According to DFT-PBEsol, wurtzite ZnTe (#186) has a ρ$_{calc}$ of 5.731 g/cm^3, an avg. NN distance r$_{NN}$ of 2.627 Å, an a of 4.281 Å, a lattice parameter c of 7.045 Å and an average nearest-neighbor distance at the 4-coordinate Zn site of 2.628 Å. Experiment gives it a = 4.31, c = 7.09 Å (wurtzite, 298 K). Experiment gives ZnTe (F-43m) a density of 5.636 g/cm³ (300 K).

According to DFT-PBEsol, Sr2NaO2I (R-3m) has a ρ$_{calc}$ of 3.977 g/cm^3, an avg. NN distance r$_{NN}$ of 2.458 Å, an a of 3.954 Å, a lattice parameter c of 33.04 Å and an average nearest-neighbor distance at the 2-coordinate Na site of 2.166 Å.

According to DFT-r2SCAN, In$_{2}$ScAl$_{2}$N$_{5}$ (#119) has a ρ$_{calc}$ of 5.028 g/cm^3, an avg. NN distance r$_{NN}$ of 2.010 Å, an a of 3.334 Å, a lattice parameter c of 23.68 Å and an average nearest-neighbor distance at the 4-coordinate Sc site of 2.091 Å.

At the DFT-HSE06 level, K$_{2}$MoOCl$_{5}$ (#107) shows a ρ$_{calc}$ of 2.518 g/cm^3, an avg. NN distance r$_{NN}$ of 2.482 Å, an a of 7.106 Å, a lattice parameter c of 9.597 Å and an average nearest-neighbor distance at the 12-coordinate K site of 3.509 Å.

At the DFT-PBEsol level, In$_{2}$Te$_{3}$ (#109) shows a ρ$_{calc}$ of 5.067 g/cm^3, an avg. NN distance r$_{NN}$ of 2.755 Å, an a of 8.016 Å, a lattice parameter c of 12.49 Å and an average nearest-neighbor distance at the 4-coordinate In site of 2.801 Å. Measurements on In2Te3 (F-43m) find a density of 5.75 g/cm³.

According to HSE06+D3, LiPO$_{2}$ (#11) has a ρ$_{calc}$ of 2.496 g/cm^3, an avg. NN distance r$_{NN}$ of 1.659 Å, an a of 4.885 Å, a unit cell dimension b of 2.668 Å, a lattice parameter c of 7.222 Å and a lattice angle β of the conventional cell of 98.80 deg.

At the DFT-r2SCAN level, Rb$_{4}$Mg$_{2}$SnSi (#38) shows a ρ$_{calc}$ of 2.734 g/cm^3, an avg. NN distance r$_{NN}$ of 3.220 Å, an a of 6.592 Å, a unit cell dimension b of 11.34 Å, a lattice parameter c of 8.732 Å and an average nearest-neighbor distance at the 15-coordinate Rb site of 4.158 Å.

At the DFT-r2SCAN level, Pd7Ge (Fm-3m) (+2.4% biaxial strain in the (001) plane) shows a ρ$_{calc}$ of 11.31 g/cm^3, an avg. NN distance r$_{NN}$ of 2.742 Å, a minimum distance from Ge to its nearest neighbors of 2.742 Å, a distance from Ge to its farthest first-shell neighbor of 2.827 Å and a relative change in the (001) interplanar spacing of -3.859 %.

According to r²SCAN+D3(BJ), Si2H7N3O2 (P-1) has a ρ$_{calc}$ of 1.542 g/cm^3, an avg. NN distance r$_{NN}$ of 1.293 Å, an a of 4.631 Å, a unit cell dimension b of 6.753 Å and an average nearest-neighbor distance at the 2-coordinate Si site of 1.481 Å.

At the DFT-HSE06 level, SrLi$_{2}$S$_{2}$ (#141) shows a ρ$_{calc}$ of 2.422 g/cm^3, an avg. NN distance r$_{NN}$ of 2.426 Å, an a of 6.024 Å, a lattice parameter c of 12.52 Å and an average nearest-neighbor distance at the 2-coordinate S site of 2.291 Å.

At the DFT-HSE06 level, SrTiIrGa (#216) shows a ρ$_{calc}$ of 9.262 g/cm^3, an avg. NN distance r$_{NN}$ of 2.850 Å, an a of 6.581 Å and an average nearest-neighbor distance at the 8-coordinate Sr site of 2.850 Å.

At the DFT-PBEsol level, Pt$_{2}$GaSn (#43) shows a ρ$_{calc}$ of 13.22 g/cm^3, an avg. NN distance r$_{NN}$ of 2.594 Å, an a of 10.93 Å, a unit cell dimension b of 14.06 Å, a lattice parameter c of 7.570 Å and an average nearest-neighbor distance at the 6-coordinate Ga site of 2.585 Å.